* amorphous InGaZnO4 (cooled at 270 K/ps), O atom (neighbours Ga at 1.87 Å (which has 4 O), Zn at 2.01 Å (4 O), Zn at 2.08 Å (4 O), In at 2.30 Å (6 O)), defect-free, quenched sample 5, 1 eV broadening, energy scale calibrated to ZnO's measured peak: LAK with a full core hole on r²SCAN geometries (remark: such values missed their lab check; a learned potential made the glass) O K-edge absorption onset at a cross section of 0.25 Mb 532.47 eV, intensity-weighted mean energy of the O K-edge absorption (528–548 eV) 538.22 eV, energy position E_max of the only O K-edge XAS maximum 535.2 eV
* non-crystalline Ga-Zn oxide of metal composition Ga:Zn = 5:1, O atom (neighbours Ga at 1.81 Å (which has 4 O), Ga at 1.96 Å (5 O), Ga at 2.00 Å (5 O)), defect-free, melt-quenched sample 6, broadened by 1 eV, energy scale aligned to the experimental peak of ZnO: r²SCAN with a full core hole (remark: such values missed their lab check; a learned potential made the glass) O K-edge absorption onset at a cross section of 0.25 Mb 532.77 eV, intensity-weighted mean energy of the O K-edge absorption (528–548 eV) 538.88 eV, location of the 1st of 3 maxima in the O K-edge absorption cross-section 534.5 eV, O K-edge absorption peak energy (2nd of 3 peaks) 540.5 eV, O K-edge absorption peak energy (3rd of 3 peaks) 544.3 eV